Relaxed structures from a DFT study of these cases:
- bis(ethylcyclopentadienyl)ruthenium adsorbed on a full inhibitor layer of butanethiol (bound by BuSH → C4H9S* + ½ H2; 5.7 per nm²) on Ru(0001), with a quarter layer of O in hcp hollows (2×2)
- the reaction Ru(EtCp)2 → C14H17Ru* + H* (by C-H scission, with the H going to the surface's O; Ru(EtCp)2 = bis(ethylcyclopentadienyl)ruthenium) at a full inhibitor layer of butanethiol (bound by BuSH → C4H9S* + ½ H2; 5.7 per nm²) on Ru(0001), with a quarter layer of O in hcp hollows (2×2)
- the reaction Ru(EtCp)2 → C14H17Ru* + H* (by C-H scission, on the surface's metal atoms; Ru(EtCp)2 = bis(ethylcyclopentadienyl)ruthenium) at a full inhibitor layer of butanethiol (bound by BuSH → C4H9S* + ½ H2; 5.7 per nm²) on Ru(0001), with a quarter layer of O in hcp hollows (2×2)
- the reaction [C4H9S]* + Ru(EtCp)2 → EtCp* + [C4H9S]Ru(EtCp) (Ru(EtCp)2 = bis(ethylcyclopentadienyl)ruthenium) at a full inhibitor layer of butanethiol (bound by BuSH → C4H9S* + ½ H2; 5.7 per nm²) on Ru(0001), with a quarter layer of O in hcp hollows (2×2)
- bis(ethylcyclopentadienyl)ruthenium adsorbed on a full inhibitor layer of butanethiol (bound by BuSH → C4H9S* + ½ H2; 5.7 per nm²), less one molecule per cell, on Ru(0001), with a quarter layer of O in hcp hollows (2×2)
- the reaction Ru(EtCp)2 → C14H17Ru* + H* (by C-H scission, on the surface's metal atoms; Ru(EtCp)2 = bis(ethylcyclopentadienyl)ruthenium) at a full inhibitor layer of butanethiol (bound by BuSH → C4H9S* + ½ H2; 5.7 per nm²), less one molecule per cell, on Ru(0001), with a quarter layer of O in hcp hollows (2×2)
- the reaction Ru(EtCp)2 → C14H17Ru* + H* (by C-H scission, with the H going to the surface's O; Ru(EtCp)2 = bis(ethylcyclopentadienyl)ruthenium) at a full inhibitor layer of butanethiol (bound by BuSH → C4H9S* + ½ H2; 5.7 per nm²), less one molecule per cell, on Ru(0001), with a quarter layer of O in hcp hollows (2×2)
- the reaction [C4H9S]* + Ru(EtCp)2 → EtCp* + [C4H9S]Ru(EtCp) (Ru(EtCp)2 = bis(ethylcyclopentadienyl)ruthenium) at a full inhibitor layer of butanethiol (bound by BuSH → C4H9S* + ½ H2; 5.7 per nm²), less one molecule per cell, on Ru(0001), with a quarter layer of O in hcp hollows (2×2)

They can include metastable forms and reference structures, such as a clean host or a free molecule. Learned potentials proposed many of the starting structures, and made any amorphous part.

A slab (C50H99O7Ru113S9), relaxed in r2SCAN+rVV10 with the first 56 atoms held:
278
Lattice="14.2712 0 0 -7.1356 12.3592 0 0 0 35" pbc="T T F"
Ru 4.077 0.589 6
Ru 11.213 0.589 6
Ru -0.51 1.471 6
Ru 6.626 1.471 6
Ru 2.039 2.354 6
Ru 9.174 2.354 6
Ru 4.587 3.237 6
Ru 11.723 3.237 6
Ru 0 4.12 6
Ru 7.136 4.12 6
Ru 2.548 5.003 6
Ru 9.684 5.003 6
Ru -2.039 5.885 6
Ru 5.097 5.885 6
Ru 0.51 6.768 6
Ru 7.645 6.768 6
Ru -4.078 7.651 6
Ru 3.058 7.651 6
Ru -1.529 8.534 6
Ru 5.607 8.534 6
Ru 1.019 9.417 6
Ru 8.155 9.417 6
Ru -3.568 10.299 6
Ru 3.568 10.299 6
Ru -1.019 11.182 6
Ru 6.116 11.182 6
Ru -5.606 12.065 6
Ru 1.529 12.065 6
Ru 5.606 0.294 8.126
Ru 12.742 0.294 8.126
Ru 1.019 1.177 8.126
Ru 8.155 1.177 8.126
Ru 3.568 2.06 8.126
Ru 10.703 2.06 8.126
Ru -1.019 2.943 8.126
Ru 6.116 2.943 8.126
Ru 1.529 3.826 8.126
Ru 8.665 3.826 8.126
Ru 4.078 4.708 8.126
Ru 11.213 4.708 8.126
Ru -0.51 5.591 8.126
Ru 6.626 5.591 8.126
Ru 2.039 6.474 8.126
Ru 9.174 6.474 8.126
Ru -2.549 7.357 8.126
Ru 4.587 7.357 8.126
Ru 0 8.239 8.126
Ru 7.136 8.239 8.126
Ru -4.587 9.122 8.126
Ru 2.548 9.122 8.126
Ru -2.039 10.005 8.126
Ru 5.097 10.005 8.126
Ru 0.51 10.888 8.126
Ru 7.645 10.888 8.126
Ru -4.077 11.771 8.126
Ru 3.058 11.771 8.126
Ru 4.092 0.583 10.235
Ru 11.217 0.609 10.229
Ru 6.649 1.45 10.249
Ru 9.165 2.333 10.234
Ru 11.741 3.223 10.233
Ru -0.014 4.124 10.243
Ru 7.147 4.143 10.237
Ru -2.022 5.913 10.236
Ru 5.11 5.877 10.221
Ru -4.088 7.64 10.237
Ru 3.078 7.651 10.246
Ru -1.5 8.518 10.234
Ru 1.013 9.401 10.238
Ru -3.594 10.318 10.236
Ru 3.589 10.287 10.237
Ru -0.992 11.209 10.221
Ru 6.114 11.19 10.231
Ru 1.512 12.098 10.25
Ru -0.527 1.496 10.268
Ru 2.049 2.355 10.276
Ru 4.567 3.243 10.267
Ru 2.569 4.993 10.266
Ru 9.666 5.038 10.259
Ru 7.66 6.746 10.265
Ru 0.496 6.798 10.251
Ru 5.574 8.539 10.279
Ru 8.136 9.43 10.265
Ru -5.593 12.046 10.281
Ru 5.706 0.215 12.334
Ru 12.679 0.329 12.326
Ru 0.985 1.189 12.333
Ru 10.794 2.052 12.304
Ru 6.165 2.909 12.304
Ru 8.639 3.862 12.302
Ru 11.218 4.704 12.286
Ru 6.734 5.543 12.336
Ru -0.598 5.706 12.322
Ru 1.997 6.513 12.315
Ru -2.49 7.323 12.313
Ru 7.148 8.193 12.287
Ru 2.592 9.134 12.287
Ru -4.605 9.178 12.307
Ru -2.016 9.982 12.253
Ru 0.47 10.94 12.322
Ru 3.026 11.783 12.282
Ru 3.575 2.097 12.384
Ru -1.093 2.844 12.442
Ru 1.592 3.848 12.358
Ru 4.05 4.654 12.369
Ru 4.561 7.408 12.412
Ru 5.033 9.933 12.404
Ru 7.719 10.88 12.409
Ru -4.115 11.688 12.377
Ru 9.133 6.346 12.523
Ru -0.076 8.197 12.749
Ru 8.112 1.076 12.77
O -0.07 4.211 13.424
O 4.14 0.526 13.481
O 9.342 2.484 13.539
O 5.19 5.839 13.513
O -4.086 7.727 13.478
O 6.075 11.188 13.499
O 1.173 9.561 13.575
S 3.047 3.506 14.201
S -0.301 1.526 14.304
S -5.125 10.707 14.298
S 6.554 1.982 14.399
S 10.19 5.051 14.363
S 0.917 6.73 14.365
S 4.595 8.73 14.35
S -1.651 9.132 14.361
S 2.134 12.084 14.4
H 6.922 7.94 14.458
H 10.989 1.359 14.971
H 2.198 0.602 15.154
C 6.206 8.416 15.168
H -1.341 11.352 15.204
H 8.514 3.025 15.387
H 0.168 3.657 15.363
H 4.923 4.407 15.372
H -2.103 6.025 15.351
H 0.13 10.416 15.434
C 10.386 0.645 15.534
H -3.487 7.117 15.477
H 6.616 9.388 15.451
C -0.956 10.38 15.527
H 4.677 11.413 15.464
H 7.059 3.984 15.627
C 3.86 4.386 15.611
H 3.48 5.41 15.568
C -3.169 6.081 15.594
H 2.677 7.763 15.642
C -4.724 11.984 15.587
C 0.18 2.624 15.715
C 7.463 2.968 15.667
H 1.211 8.727 15.693
H -3.642 11.905 15.722
C 1.594 7.711 15.766
H 1.208 2.349 15.952
H 5.4 6.627 16.013
H 9.757 1.202 16.235
H 7.819 6.345 16.171
C 4.137 11.974 16.232
C 6.002 7.475 16.347
H 8.642 8.63 16.47
H 12.491 2.546 16.594
H 2.59 10.527 16.647
H -6.557 11.806 16.69
H 12.03 0.165 16.799
C -0.737 2.409 16.902
H 3.893 2.657 16.878
C 3.576 3.706 16.93
C 7.322 6.972 16.922
H -2.506 9.914 16.946
C -1.414 10.035 16.934
C -5.479 11.71 16.869
H 7.568 1.275 16.985
C 7.273 2.331 17.033
C 10.793 5.559 16.988
H 2.499 3.701 17.124
H 11.128 4.52 17.09
H 9.707 5.54 17.128
H 1.583 6.009 17.088
H 0.119 6.972 17.145
C 1.21 7.042 17.072
H 5.432 7.998 17.126
H -0.998 9.064 17.231
H -5.306 10.676 17.18
C 3.412 11.02 17.179
H -0.648 1.376 17.256
H 6.21 2.329 17.306
C 8.244 8.106 17.343
H 4.105 10.222 17.468
H -1.442 12.062 17.647
H 1.898 1.32 17.726
H -0.578 4.39 17.723
H 7.101 6.33 17.783
H 9.15 2.944 17.885
H 5.367 4.433 17.884
H -3.01 7.474 17.855
H 9.093 7.742 17.922
C -1.01 11.1 17.947
H 0.077 11.235 17.914
C 2.088 0.279 18.002
H 7.703 8.83 17.962
H 3.172 0.193 18.142
C 8.082 3.042 18.114
C -0.425 3.357 18.055
H 7.87 4.117 18.078
C 4.289 4.409 18.08
H 3.966 5.457 18.109
H -1.764 6.272 18.094
C -2.85 6.415 18.088
H 9.341 0.171 18.177
H 2.855 7.898 18.154
H 0.635 3.277 18.324
C 1.768 7.804 18.269
H 1.376 8.828 18.26
C 2.89 11.717 18.43
H 11.928 3.078 19.023
H 3.713 12.151 19.007
H 2.347 11.031 19.086
H 0.287 0.031 19.179
C -1.281 3.058 19.278
C -5.765 12.306 19.302
H 4.314 2.681 19.386
C 4.016 3.733 19.417
H -2.535 10.624 19.413
C -1.449 10.747 19.361
C 7.794 2.509 19.511
C -3.423 6.098 19.463
H 9.771 6.287 19.486
H 7.985 1.434 19.571
H 1.799 6.096 19.604
C 1.439 7.129 19.592
H -5.551 11.278 19.607
H -1.059 2.062 19.672
H 2.951 3.763 19.664
H 11 5.049 19.723
H -0.997 9.805 19.686
H 6.748 2.672 19.781
H 4.303 6.766 19.833
H 0.358 7.1 19.761
H 3.974 9.442 19.89
H 1.671 0.611 20.116
H -1.113 3.78 20.079
C 5.049 7.49 20.118
C 4.874 8.906 20.148
H -1.165 11.52 20.078
H 4.561 4.211 20.233
H -2.963 6.707 20.245
H 8.414 3 20.264
H 9.074 8.804 20.25
H 1.9 7.65 20.434
C 6.392 7.206 20.513
H 6.844 6.226 20.577
C 6.109 9.492 20.561
H 6.296 10.549 20.67
C 7.058 8.443 20.792
C 8.498 8.603 21.164
H 8.868 7.646 21.545
H 3.247 5.609 21.692
H -5.872 10.668 21.838
Ru 5.367 8.207 22.159
C -5.503 9.702 22.185
H 1.725 5.051 22.403
H -4.433 9.803 22.372
C 2.698 5.491 22.626
H 1.906 7.494 22.723
H 8.267 9.478 23.127
H 3.247 4.781 23.249
C 2.544 6.836 23.321
H 3.23 9.69 23.52
C 3.835 7.54 23.592
C 4.004 8.957 23.692
C 5.094 6.943 23.92
H 5.302 5.885 23.954
C 5.348 9.232 24.083
C 6.024 7.983 24.226
H 2.02 6.695 24.274
H 5.774 10.208 24.256
H 7.048 7.844 24.534

A slab (C36H81O7Ru112S9), relaxed in r2SCAN+rVV10 with the first 56 atoms held:
245
Lattice="14.2712 0 0 -7.1356 12.3592 0 0 0 27.5" pbc="T T F"
Ru 4.077 0.589 6
Ru 11.213 0.589 6
Ru -0.51 1.471 6
Ru 6.626 1.471 6
Ru 2.039 2.354 6
Ru 9.174 2.354 6
Ru 4.587 3.237 6
Ru 11.723 3.237 6
Ru 0 4.12 6
Ru 7.136 4.12 6
Ru 2.548 5.003 6
Ru 9.684 5.003 6
Ru -2.039 5.885 6
Ru 5.097 5.885 6
Ru 0.51 6.768 6
Ru 7.645 6.768 6
Ru -4.078 7.651 6
Ru 3.058 7.651 6
Ru -1.529 8.534 6
Ru 5.607 8.534 6
Ru 1.019 9.417 6
Ru 8.155 9.417 6
Ru -3.568 10.299 6
Ru 3.568 10.299 6
Ru -1.019 11.182 6
Ru 6.116 11.182 6
Ru -5.606 12.065 6
Ru 1.529 12.065 6
Ru 5.606 0.294 8.126
Ru 12.742 0.294 8.126
Ru 1.019 1.177 8.126
Ru 8.155 1.177 8.126
Ru 3.568 2.06 8.126
Ru 10.703 2.06 8.126
Ru -1.019 2.943 8.126
Ru 6.116 2.943 8.126
Ru 1.529 3.826 8.126
Ru 8.665 3.826 8.126
Ru 4.078 4.708 8.126
Ru 11.213 4.708 8.126
Ru -0.51 5.591 8.126
Ru 6.626 5.591 8.126
Ru 2.039 6.474 8.126
Ru 9.174 6.474 8.126
Ru -2.549 7.357 8.126
Ru 4.587 7.357 8.126
Ru 0 8.239 8.126
Ru 7.136 8.239 8.126
Ru -4.587 9.122 8.126
Ru 2.548 9.122 8.126
Ru -2.039 10.005 8.126
Ru 5.097 10.005 8.126
Ru 0.51 10.888 8.126
Ru 7.645 10.888 8.126
Ru -4.077 11.771 8.126
Ru 3.058 11.771 8.126
Ru 4.092 0.584 10.236
Ru 11.217 0.609 10.229
Ru 6.649 1.449 10.249
Ru 9.165 2.333 10.234
Ru 11.742 3.223 10.233
Ru -0.013 4.124 10.243
Ru 7.148 4.143 10.237
Ru -2.021 5.913 10.236
Ru 5.111 5.877 10.221
Ru -4.088 7.64 10.237
Ru 3.078 7.651 10.246
Ru -1.5 8.518 10.234
Ru 1.013 9.401 10.238
Ru -3.594 10.318 10.236
Ru 3.589 10.287 10.236
Ru -0.992 11.209 10.222
Ru 6.114 11.19 10.231
Ru 1.512 12.098 10.25
Ru -0.527 1.495 10.268
Ru 2.049 2.355 10.277
Ru 4.567 3.244 10.266
Ru 2.57 4.993 10.266
Ru 9.667 5.038 10.259
Ru 7.661 6.746 10.264
Ru 0.497 6.799 10.251
Ru 5.574 8.539 10.278
Ru 8.136 9.431 10.265
Ru -5.592 12.045 10.282
Ru 5.706 0.215 12.334
Ru 12.679 0.329 12.326
Ru 0.985 1.189 12.333
Ru 10.794 2.051 12.304
Ru 6.165 2.909 12.302
Ru 8.639 3.863 12.301
Ru 11.218 4.703 12.285
Ru 6.735 5.543 12.335
Ru -0.598 5.707 12.322
Ru 1.998 6.514 12.315
Ru -2.49 7.323 12.313
Ru 7.149 8.193 12.286
Ru 2.592 9.134 12.287
Ru -4.605 9.178 12.307
Ru -2.015 9.981 12.254
Ru 0.471 10.939 12.322
Ru 3.026 11.783 12.282
Ru 3.575 2.098 12.384
Ru -1.092 2.844 12.442
Ru 1.593 3.848 12.36
Ru 4.052 4.654 12.371
Ru 4.562 7.407 12.412
Ru 5.033 9.932 12.404
Ru 7.72 10.88 12.41
Ru -4.114 11.688 12.378
Ru 9.134 6.346 12.523
Ru 8.112 1.076 12.768
Ru -0.075 8.196 12.753
O -0.069 4.211 13.424
O 4.139 0.528 13.481
O 9.341 2.484 13.538
O 5.192 5.839 13.513
O -4.086 7.727 13.478
O 6.076 11.187 13.498
O 1.174 9.561 13.577
S 3.051 3.515 14.205
S -0.302 1.525 14.301
S -5.122 10.712 14.301
S 6.553 1.982 14.395
S 10.192 5.048 14.362
S 0.924 6.733 14.367
H 6.933 7.936 14.441
S 4.602 8.726 14.351
S -1.65 9.13 14.362
S 2.13 12.084 14.398
H 10.982 1.36 14.975
H 2.189 0.605 15.166
C 6.219 8.41 15.155
H -1.337 11.351 15.197
H -2.098 6.019 15.344
H 8.511 3.024 15.387
H 0.156 3.656 15.364
H 4.915 4.415 15.397
H 6.631 9.382 15.439
H 0.133 10.413 15.429
C 10.382 0.643 15.535
H -3.48 7.113 15.476
C -0.953 10.379 15.524
H 4.673 11.411 15.455
H 7.056 3.982 15.627
C 3.849 4.402 15.624
H 3.474 5.427 15.568
C -3.163 6.076 15.591
C -4.726 11.987 15.595
C 0.173 2.623 15.714
C 7.46 2.966 15.666
H 2.681 7.752 15.667
H 1.218 8.724 15.708
H -3.642 11.914 15.725
C 1.597 7.705 15.78
H 1.204 2.354 15.949
H 5.431 6.611 15.993
H 7.847 6.341 16.147
H 9.753 1.194 16.24
C 4.135 11.969 16.226
C 6.027 7.462 16.329
H 8.663 8.629 16.437
H 12.486 2.533 16.594
H 2.597 10.512 16.642
H -6.554 11.791 16.703
H 12.029 0.159 16.793
C -0.741 2.401 16.902
H 3.85 2.676 16.892
C 3.542 3.728 16.941
C 7.352 6.966 16.899
H -2.501 9.925 16.949
C -1.409 10.042 16.933
C -5.474 11.704 16.879
H 7.554 1.267 16.975
C 7.265 2.324 17.029
C 10.806 5.553 16.987
H 2.462 3.731 17.117
H 11.141 4.514 17.087
H 9.721 5.534 17.133
H 1.563 5.994 17.088
H 0.095 6.949 17.115
C 1.188 7.025 17.073
H 5.449 7.978 17.108
H -0.996 9.071 17.233
H -5.29 10.672 17.188
C 3.413 11.014 17.174
H -0.646 1.369 17.255
H 6.203 2.328 17.3
C 8.276 8.102 17.312
H 4.11 10.22 17.467
H -1.431 12.072 17.634
H 1.892 1.317 17.728
H -0.588 4.383 17.72
H 7.14 6.32 17.759
H -2.98 7.47 17.841
H 9.146 2.923 17.883
H 5.322 4.428 17.936
H 9.131 7.741 17.882
H 7.744 8.828 17.935
C -0.996 11.112 17.937
H 0.091 11.246 17.893
C 2.086 0.278 18.011
C 8.079 3.023 18.114
C -0.433 3.351 18.054
H 7.87 4.099 18.087
C 4.24 4.416 18.111
H -1.745 6.26 18.081
C -2.829 6.411 18.08
H 9.3 0.132 18.167
H 3.172 0.199 18.151
H 3.925 5.466 18.154
H 2.79 7.865 18.239
H 0.626 3.273 18.325
C 1.699 7.772 18.3
H 1.309 8.797 18.288
C 2.883 11.708 18.422
H 11.918 3.072 19.021
H 3.696 12.182 18.98
H 2.379 11.009 19.094
H 0.288 0.016 19.191
C -1.29 3.051 19.277
C -5.763 12.315 19.316
H 4.249 2.675 19.401
C 3.932 3.721 19.431
H -2.507 10.646 19.421
C -1.422 10.769 19.357
C 7.789 2.477 19.506
C -3.396 6.108 19.461
H 9.802 6.318 19.495
H 7.985 1.403 19.556
H 2.857 3.731 19.635
H 1.698 6.06 19.629
C 1.304 7.079 19.597
H -1.068 2.056 19.67
H 11.008 5.057 19.721
H 0.216 7.013 19.687
H -0.965 9.831 19.686
H -5.528 11.301 19.65
H 6.741 2.633 19.773
H 1.656 0.646 20.113
H -1.122 3.774 20.077
H -1.131 11.548 20.065
H -2.915 6.708 20.236
H 8.405 2.964 20.264
H 4.436 4.203 20.27
H 1.681 7.612 20.472

A slab (C36H81O7Ru112S9), relaxed in r2SCAN+rVV10 with the first 56 atoms held:
245
Lattice="14.2712 0 0 -7.1356 12.3592 0 0 0 27.5" pbc="T T F"
Ru 4.077 0.589 6
Ru 11.213 0.589 6
Ru -0.51 1.471 6
Ru 6.626 1.471 6
Ru 2.039 2.354 6
Ru 9.174 2.354 6
Ru 4.587 3.237 6
Ru 11.723 3.237 6
Ru 0 4.12 6
Ru 7.136 4.12 6
Ru 2.548 5.003 6
Ru 9.684 5.003 6
Ru -2.039 5.885 6
Ru 5.097 5.885 6
Ru 0.51 6.768 6
Ru 7.645 6.768 6
Ru -4.078 7.651 6
Ru 3.058 7.651 6
Ru -1.529 8.534 6
Ru 5.607 8.534 6
Ru 1.019 9.417 6
Ru 8.155 9.417 6
Ru -3.568 10.299 6
Ru 3.568 10.299 6
Ru -1.019 11.182 6
Ru 6.116 11.182 6
Ru -5.606 12.065 6
Ru 1.529 12.065 6
Ru 5.606 0.294 8.126
Ru 12.742 0.294 8.126
Ru 1.019 1.177 8.126
Ru 8.155 1.177 8.126
Ru 3.568 2.06 8.126
Ru 10.703 2.06 8.126
Ru -1.019 2.943 8.126
Ru 6.116 2.943 8.126
Ru 1.529 3.826 8.126
Ru 8.665 3.826 8.126
Ru 4.078 4.708 8.126
Ru 11.213 4.708 8.126
Ru -0.51 5.591 8.126
Ru 6.626 5.591 8.126
Ru 2.039 6.474 8.126
Ru 9.174 6.474 8.126
Ru -2.549 7.357 8.126
Ru 4.587 7.357 8.126
Ru 0 8.239 8.126
Ru 7.136 8.239 8.126
Ru -4.587 9.122 8.126
Ru 2.548 9.122 8.126
Ru -2.039 10.005 8.126
Ru 5.097 10.005 8.126
Ru 0.51 10.888 8.126
Ru 7.645 10.888 8.126
Ru -4.077 11.771 8.126
Ru 3.058 11.771 8.126
Ru 4.094 0.582 10.238
Ru 11.218 0.61 10.227
Ru 9.166 2.333 10.237
Ru 11.741 3.224 10.234
Ru -0.012 4.124 10.243
Ru 7.148 4.143 10.238
Ru -2.025 5.915 10.237
Ru 5.112 5.878 10.222
Ru 0.497 6.799 10.248
Ru -4.088 7.64 10.231
Ru 3.08 7.651 10.247
Ru -1.5 8.52 10.236
Ru 1.013 9.401 10.24
Ru -3.588 10.323 10.235
Ru 3.59 10.284 10.235
Ru -0.993 11.211 10.225
Ru 6.115 11.191 10.229
Ru 1.512 12.098 10.247
Ru 6.648 1.449 10.254
Ru -0.525 1.495 10.267
Ru 2.051 2.352 10.279
Ru 4.568 3.243 10.271
Ru 2.572 4.993 10.262
Ru 9.666 5.037 10.259
Ru 7.659 6.743 10.259
Ru 5.572 8.541 10.277
Ru 8.132 9.437 10.255
Ru -5.591 12.044 10.291
Ru 5.699 0.217 12.346
Ru 12.682 0.327 12.319
Ru 0.981 1.191 12.34
Ru 10.797 2.048 12.309
Ru 6.166 2.913 12.307
Ru 8.643 3.859 12.306
Ru 11.215 4.706 12.288
Ru 6.735 5.541 12.336
Ru -0.599 5.709 12.316
Ru 1.998 6.511 12.309
Ru -2.491 7.325 12.318
Ru 7.151 8.195 12.278
Ru 2.603 9.129 12.289
Ru -4.606 9.162 12.271
Ru -2.014 9.984 12.259
Ru 0.471 10.942 12.321
Ru 3.029 11.776 12.27
Ru 3.571 2.101 12.397
Ru -1.093 2.851 12.435
Ru 1.592 3.848 12.352
Ru 4.05 4.658 12.369
Ru 4.569 7.411 12.419
Ru 5.038 9.939 12.411
Ru 7.73 10.868 12.421
Ru -4.113 11.684 12.405
Ru 9.132 6.349 12.52
Ru -0.074 8.194 12.746
Ru 8.119 1.082 12.76
O -0.063 4.217 13.415
O 4.132 0.533 13.504
O 5.194 5.839 13.512
O -4.098 7.743 13.477
O 6.085 11.198 13.51
O 9.357 2.474 13.551
O 1.178 9.547 13.568
S 3.08 3.523 14.208
S -0.326 1.575 14.295
S -5.12 10.739 14.314
S 6.555 1.954 14.387
S 10.16 5.067 14.359
S 0.923 6.727 14.354
H 7.041 7.968 14.391
S 4.684 8.72 14.369
S -1.652 9.119 14.357
S 2.116 12.053 14.365
H 11.37 0.608 15.12
C 6.348 8.481 15.102
H 2.241 0.59 15.244
H 5.037 4.349 15.299
H -2.203 6.258 15.254
H 6.75 9.48 15.293
H 0.152 10.436 15.339
H 8.499 3.049 15.364
H 0.096 3.7 15.396
H -1.413 11.25 15.401
H -3.704 7.135 15.532
C 10.396 0.457 15.592
C 3.997 4.296 15.62
C -3.243 6.148 15.574
H 2.739 7.722 15.584
C -0.905 10.294 15.566
C -5.261 12.005 15.65
C 0.186 2.659 15.71
C 7.489 2.838 15.711
H 3.614 5.318 15.69
C 1.668 7.64 15.769
H 1.26 8.651 15.794
H 10.011 1.426 15.913
H 1.241 2.436 15.878
H 6.985 3.798 15.86
H -6.333 12.092 15.853
H 5.874 6.652 16.12
H 8.304 6.911 16.332
H 3.467 10.79 16.273
C 6.286 7.638 16.362
H 7.839 0.978 16.718
H 4.141 2.467 16.721
H 12.568 2.473 16.724
H -3.413 11.661 16.684
C 3.32 11.784 16.716
C -0.636 2.338 16.939
C 3.822 3.502 16.895
H 1.731 5.822 16.924
C -4.488 11.579 16.883
C 7.48 1.984 16.968
H 11.521 4.627 17.029
C 10.927 5.547 16.968
C 1.374 6.854 17.035
C 7.661 7.489 17.006
C -1.128 9.762 16.971
H 5.59 8.109 17.069
H 8.125 8.478 17.096
H -0.668 8.772 17.063
H -2.2 9.612 17.147
H -4.686 10.523 17.105
H -0.507 1.284 17.196
H 2.763 3.466 17.173
H 9.89 5.259 17.178
H 0.289 6.774 17.178
H 2.348 11.751 17.221
H 5.384 12.005 17.227
H 6.452 1.853 17.326
H 9.371 2.686 17.713
C 4.418 12.021 17.741
H 5.681 4.151 17.754
H -1.867 6.899 17.756
H 2.44 1.128 17.864
H -0.447 4.243 17.938
H 0.516 10.824 17.854
C 4.626 4.104 18.043
C -2.871 6.549 18.019
H -3.515 7.436 17.97
C -0.555 10.681 18.042
H -1.01 11.674 17.952
C 2.274 0.07 18.096
C 8.345 2.57 18.08
C -0.238 3.186 18.144
H 3.098 7.525 18.131
H 11.452 0.661 18.179
H 4.309 5.141 18.206
H 0.846 3.114 18.294
H 7.999 3.583 18.317
H 7.154 5.825 18.302
C 2.011 7.482 18.269
H -5.936 12.323 18.288
C 7.587 6.826 18.374
H 1.677 8.522 18.361
H 4.533 9.966 18.411
H 8.574 6.729 18.829
C 4.403 10.965 18.838
H 8.668 0.695 19.119
H 6.959 7.407 19.055
H 4.803 2.269 19.181
H -3.003 12.163 19.181
C 8.333 1.712 19.338
H 12.232 2.804 19.293
C 4.479 3.303 19.329
C -4.077 12.045 19.342
C -0.954 2.736 19.41
C -2.86 5.984 19.431
C -0.763 10.129 19.446
H 3.451 10.969 19.377
H -2.145 5.164 19.516
H 2.038 5.677 19.469
C 1.674 6.707 19.536
H -0.715 1.694 19.638
H -0.262 9.165 19.564
H -1.825 9.973 19.65
H -4.257 11 19.608
H 5.201 11.127 19.566
H 3.437 3.275 19.657
H 10.429 5.59 19.709
H 0.591 6.66 19.687
H 7.326 1.645 19.756
H 8.988 2.12 20.111
H 5.075 3.728 20.139
H 2.779 0.303 20.199
H -2.584 6.744 20.164
H -0.371 10.805 20.209
H -0.672 3.341 20.275
H 2.117 7.162 20.423
